First-principles data

Within PBEsol (partly with r2SCAN force constants) + T-matrix and Boltzmann transport, a substitutional beryllium impurity at the zinc site (BeZn) in IGZO in No. 160 (ordered model, neutral, averaged over directions) (remark: the same calculation in r2SCAN missed its lab check; the real, disordered material conducts heat much less well) is found to have a defect density required to reduce the lattice thermal conductivity by 10% at room temperature of 1e+20 per cm³. Interstitial N in 3C-SiC in F-43m (charge +1, 2 unpaired electrons, no free-carrier scattering) was studied in PBEsol (partly with r2SCAN force constants) + T-matrix and Boltzmann transport (remark: the same calculation in r2SCAN missed its lab check on dopants that give free carriers; the defect's scattering is probably a little low; leaves out scattering by the defect's spin or reorientation; may not be converged in the phonon mesh; from a small supercell, whose images affect the defect strongly), where its defect density required to reduce the lattice thermal conductivity by 10% at room temperature equals 3.7e+18 per cm³ and its defect density required to reduce the lattice thermal conductivity by 50% at room temperature equals 7.2e+19 per cm³. Within r2SCAN + T-matrix and Boltzmann transport, a substitutional cadmium impurity at the indium site (CdIn) in bixbyite diindium trioxide (C2-symmetric In site, charge -1, no free-carrier scattering) (remark: this method missed its lab check on dopants that give free carriers; the defect's scattering is probably a little low) is found to have a defect density required to reduce the lattice thermal conductivity by 10% at room temperature of 3.2e+20 per cm³. The ruthenium interstitial (Ru_i) in aluminium nitride (charge +2, no free-carrier scattering, averaged over directions) was studied in r2SCAN + T-matrix and Boltzmann transport (remark: this method missed its lab check on dopants that give free carriers; the defect's scattering is probably a little low), where its defect density required to reduce the lattice thermal conductivity by 10% at room temperature equals 3.4e+18 per cm³ and its defect density required to reduce the lattice thermal conductivity by 50% at room temperature equals 4.2e+19 per cm³.